Computed values

formula & case & functional & remark & energy of the transition state relative to the gas-phase reactant [eV] \\
\hline
CH$_{3}$OH* → CH$_{3}$O* + H* on Cp-precovered Mo(321) (2.4 Cp/nm²) & slab cell with a surface area of 1.67 nm² & r²SCAN+rVV10//rev-vdW-DF2 & the same calculation in rev-vdW-DF2 missed its lab check on clean surfaces' barriers; the layer has a lower arrangement that the search missed; any barrier to entering the layer is left out & -0.48 \\